Calculated properties

Q: What does r2SCAN+rVV10 give for a film of rhombohedral SbI3(10-11) on rhombohedral IrF3(10-14)?
A: The work of separation is 1.38 J/m², the shortest distance across is 2.44 Å and the interface dipole is -2.04 eV.

Q: What does r2SCAN+rVV10 give for a film of cubic CoCr2O4(100) on cubic TiPtGe(100)?
A: The work of separation is 2.97 J/m², the shortest distance across is 1.88 Å and the interface dipole is 0.376 eV.

Q: What does r2SCAN+rVV10 give for a film of tetragonal Pt2Si(112) on tetragonal AlInP2(112) [zincblende (110)] (remark: this method failed a lab check: work of separation)?
A: The work of separation is 1.91 J/m².

Q: What does r2SCAN+rVV10 give for a film of monoclinic Pd7Se2(001) on tetragonal Pt2Si(112)?
A: The work of separation is 2.80 J/m², the shortest distance across is 2.30 Å and the contact potential is -0.371 eV.

Q: What does r2SCAN+rVV10 give for a film of triclinic HfZrO4(101) [baddeleyite (-101)] on tetragonal KAgO(110)?
A: The work of separation is 0.842 J/m², the shortest distance across is 2.11 Å and the interface dipole is 2.51 eV.

Q: What does r2SCAN+rVV10 give for a film of cubic Xe(100) on cubic YPtSb(100)?
A: The work of separation is 0.222 J/m², the shortest distance across is 3.21 Å and the interface dipole is -0.699 eV.

Task: estimate the r2SCAN+rVV10 result for Fm-3m Pt(110) on Fm-3m PbPo(110), fit 2 (remark: this method failed a lab check: work of separation).
Answer: work of separation 2.54 J/m²

Task: estimate the r2SCAN+rVV10 result for a film of cubic LaMg(100) on cubic TaC(100).
Answer: work of separation 1.94 J/m², shortest distance across 2.60 Å and contact potential -1.07 eV